Crystal & Symmetry & System & Method & Remark & Result \\
\hline
SnGe$_7$C$_2$ & I-4m2, tetragonal & +1.5% [100] uniaxial strain & LDA (VWN) & doubtful & density of states N(E) averaged over approximately E$_F$ ± 0.2 eV 0.168 states/eV per atom \\
SnIn$_4$Mg$_4$ & Cm, monoclinic & lattice fixed to that of Mg$_4$In$_4$Ga & r2SCAN & - & density of states N(E) averaged over approximately E$_F$ ± 0.2 eV 0.370 states/eV per atom \\
PdKF$_6$ & R-3m, rhombohedral & -1.2% [1-100] uniaxial strain & PBEsol & - & density of states N(E) averaged over approximately E$_F$ ± 0.2 eV 1.146 states/eV per atom; total energy per atom referenced to zero strain 0.349 meV per atom; uniaxial stress σ (positive in tension) -0.391 GPa \\
SnLu$_2$O & P4/nmm, tetragonal & under uniaxial strain of +4.5% in the [110] direction, other dimensions fixed & r2SCAN & - & density of states N(E) averaged over approximately E$_F$ ± 0.2 eV 0.118 states/eV per atom; total energy per atom referenced to zero strain 24.35 meV per atom; uniaxial stress σ (positive in tension) 8.417 GPa \\
ZrCaLi$_2$As$_4$ & P4mm, tetragonal & - & optB88-vdW & - & density of states N(E) averaged over approximately E$_F$ ± 0.2 eV 0.344 states/eV per atom \\
MoFe$_3$ & Pm-3n, cubic & lattice fixed to that of CrFe$_3$ & LAK & doubtful & density of states N(E) averaged over approximately E$_F$ ± 0.2 eV 0.228 states/eV per atom; spin polarisation near the Fermi level -66.54 %; maximum spin magnetic moment on a single atom 2.666 Bohr magnetons \\
HfAu8 & I4/mmm & - & HSE06 & - & density of states N(E) averaged over approximately E$_F$ ± 0.2 eV 0.362 states/eV per atom \\
MnKBr$_6$ & R-3, rhombohedral & - & PBEsol & - & density of states N(E) averaged over approximately E$_F$ ± 0.2 eV 0.903 states/eV per atom; spin polarisation near the Fermi level -0.76 %; maximum spin magnetic moment on a single atom 2.897 Bohr magnetons \\
A15 PtV$_3$ & - & external pressure of 6 GPa & TM & - & density of states N(E) averaged over approximately E$_F$ ± 0.2 eV 1.383 states/eV per atom \\
L12 Ni$_3$Pt & Pm-3m, cubic & +2% biaxial strain parallel to (111), zero out-of-plane strain & TM & - & density of states N(E) averaged over approximately E$_F$ ± 0.2 eV 1.399 states/eV per atom; mean Fermi speed 2.665 10⁵ m/s; spin polarisation near the Fermi level -71.88 %; maximum spin magnetic moment on a single atom 0.787 Bohr magnetons; total energy per atom referenced to zero strain 14.49 meV per atom; direction-averaged in-plane stress σ$_{ip}$ (positive for tension) 10.25 GPa \\
Si7C & Pm & at 7.5 GPa & v2-sregTM & - & density of states N(E) averaged over approximately E$_F$ ± 0.2 eV 0.081 states/eV per atom \\
Sc2PSb & P63/mmc & on the lattice of Sc2PBi & SCAN & - & density of states N(E) averaged over approximately E$_F$ ± 0.2 eV 0.363 states/eV per atom \\
A15 V3Sn & Pm-3n & -1.2% uniaxial strain along [111] & PBEsol & - & density of states N(E) averaged over approximately E$_F$ ± 0.2 eV 1.585 states/eV per atom; total energy per atom referenced to zero strain -0.102 meV per atom; uniaxial stress σ (positive in tension) -0.059 GPa \\
WNbCN & P3m1, trigonal & external pressure of 9 GPa & WC & - & density of states N(E) averaged over approximately E$_F$ ± 0.2 eV 0.445 states/eV per atom \\
UNaO$_4$ & R-3m, rhombohedral & biaxially strained by +2.4% in the (0001) plane & HSE12s & - & density of states N(E) averaged over approximately E$_F$ ± 0.2 eV 0.178 states/eV per atom; total energy per atom referenced to zero strain 13.37 meV per atom; direction-averaged in-plane stress σ$_{ip}$ (positive for tension) 6.492 GPa \\
NiAg6 & I4/mmm & - & EV93 & - & density of states N(E) averaged over approximately E$_F$ ± 0.2 eV 0.446 states/eV per atom \\
Au$_3$Zr & Pmmn, orthorhombic & biaxially strained by -1.5% in the (010) plane & HSE06 & - & density of states N(E) averaged over approximately E$_F$ ± 0.2 eV 0.381 states/eV per atom; total energy per atom referenced to zero strain 4.928 meV per atom; direction-averaged in-plane stress σ$_{ip}$ (positive for tension) -2.859 GPa \\
Ga$_3$InBAs$_5$ & R3m, rhombohedral & external pressure of 8 GPa & WC & - & density of states N(E) averaged over approximately E$_F$ ± 0.2 eV 0.028 states/eV per atom \\
MoSi2 & Cmcm & - & PBEsol & - & density of states N(E) averaged over approximately E$_F$ ± 0.2 eV 0.390 states/eV per atom \\
Ir8Ge & I4/mmm & +3% biaxial strain in the (110) plane, other dimensions held & r2SCAN & - & density of states N(E) averaged over approximately E$_F$ ± 0.2 eV 1.179 states/eV per atom; total energy per atom referenced to zero strain 50.54 meV per atom; direction-averaged in-plane stress σ$_{ip}$ (positive for tension) 17.35 GPa \\
SnCu$_3$Pd$_4$ & I4/mmm, tetragonal & - & r2SCAN & - & density of states N(E) averaged over approximately E$_F$ ± 0.2 eV 0.291 states/eV per atom \\
TaRu3 & Pm-3m & on the lattice of VRu3 & r2SCAN & - & density of states N(E) averaged over approximately E$_F$ ± 0.2 eV 0.931 states/eV per atom; mean Fermi speed 5.671 10⁵ m/s; G$_{VRH}$ 175.9 GPa; VRH-averaged elastic modulus E 462.3 GPa; C$_{11}$ 559.5 GPa; C$_{12}$ 341.0 GPa \\
Ni$_2$ZrSb & Fm-3m, cubic & - & LDA (VWN) & - & density of states N(E) averaged over approximately E$_F$ ± 0.2 eV 0.373 states/eV per atom; mean Fermi speed 6.005 10⁵ m/s \\
FeCuCaGe$_2$ & I-4m2, tetragonal & biaxially strained by +2.4% in the (001) plane & PBEsol & not the ground state & density of states N(E) averaged over approximately E$_F$ ± 0.2 eV 0.650 states/eV per atom; spin polarisation near the Fermi level -32.23 %; maximum spin magnetic moment on a single atom 2.063 Bohr magnetons; total energy per atom referenced to zero strain 6.402 meV per atom; direction-averaged in-plane stress σ$_{ip}$ (positive for tension) 2.722 GPa \\